Compound  Symmetry  System  Functional  Remark  Result
unpassivated In0.5Ga0.5As(110) surface  -  etch step HBr(g) → Br (on 1 In) + H (on 1 As) (HBr splitting its H-Br bond, starting over In and As), cell area 1.46 nm²  r²SCAN+rVV10  its k-points omit Γ, so the gap may be too wide; the alloy is an ordered stand-in  slab valence band maximum (VBM) including surface states, relative to vacuum, before reaction -5.39 eV; lowest unoccupied orbital energy of the initial slab on the absolute vacuum scale -3.75 eV
HfO2  Pca21  interstitial O, net spin 0 μB at charge 0 and 1 μB at charge -1  HISS  a lower electronic state was found; one charge is never the lowest (negative U); from an extrapolated curve; such values missed their lab check  E(q = -1, R_eq of q = 0) − E(q = -1, R_eq of q = -1) 4.51 eV; HR factor, q = -1, starting at the q = 0 geometry 110
gas-phase protolysis Ti(N(CH3)2)2Cl2 + HI → Ti(N(CH3)2)Cl2I + HN(CH3)2  -  -  PBE0-D3(BJ)//ωB97X-D3(BJ)  the same calculation in ωB97M-V missed its lab check on transition metals' reaction enthalpies  ΔH of reaction at 298 K -43.6 kJ/mol
hydroxylated (101) face of α-cristobalite SiO2 with 4.9 OH nm⁻² present as single silanols  -  band of the Si-O stretch of OH bonded to Si (mixed with the bend of OH bonded to Si; motion of the slab's own bonds; 5 modes per cell) at the reacting site before the step O-H* + InMe3 → O-InMe2* + CH4, 1.6 nm² surface cell  r²SCAN+rVV10  not checked against measurements  infrared intensity per cell for polarization perpendicular to the surface 370 km/mol